Simulation summary

aqueous [GeF2(OH)]⁻ (trigonal pyramidal, singlet) was studied in ωB97M-V/SMD//B3LYP-D4 with no outer waters, where its intrinsic atomic orbital partial charge on germanium equals 0.89 e, its mean partial charge per fluorine ligand in the intrinsic atomic orbital basis equals -0.66 e, its q_IAO(OH ligand) equals -0.56 e and its IAO partial charge of the most positively charged hydrogen atom equals 0.383 e.